{"formula": "LaCd3", "sg": "Fm-3m", "xc": "HISS", "mean atomic volume [A^3/atom]": 25.2}
{"formula": "Nb₅RuSiGe", "sg": "P4̄m2", "case": "superlattice, 2/2 stacking", "xc": "r2SCAN meta-GGA", "crystallographic density Dx [g/cm^3]": 8.603, "average nearest-neighbor distance [Å]": 2.586, "unit-cell edge length a [Å]": 5.050, "unit-cell parameter c [Å]": 10.09, "mean interatomic distance between germanium and its 12 nearest neighbouring atoms [Å]": 2.830, "mean interatomic distance between silicon and its 12 nearest neighbouring atoms [Å]": 2.814}